Simulation summary

Ca5Si2N6 (C2/m, #12) by HSE06 hybrid DFT -> calculated least direct gap 3.76 eV
MgGa2GeN4 (I-42m), temperature: 300, mass of: N, mass: 32.0 by Boltzmann equation in PET-MAD, on a structure that the potential relaxed and DFT didn't, with N's mass set to 32 -> share of the lattice thermal conductivity that is tunnelling between modes at 300 K by the Boltzmann equation in a learned potential, with one element's mass changed 0.19 %, share of the heat-carrying phonons' scattering that is by four-phonon collisions at 300 K by the Boltzmann equation in a learned potential, with one element's mass changed 2.5 %, free path beyond which half of the heat is carried at 300 K by the Boltzmann equation in a learned potential, with one element's mass changed 169.8 nm, lattice thermal conductivity along a at 300 K by the Boltzmann equation in a learned potential, with one element's mass changed 66.08 W/(m K), lattice thermal conductivity along b at 300 K by the Boltzmann equation in a learned potential, with one element's mass changed 66.08 W/(m K), lattice thermal conductivity along c at 300 K by the Boltzmann equation in a learned potential, with one element's mass changed 66.03 W/(m K)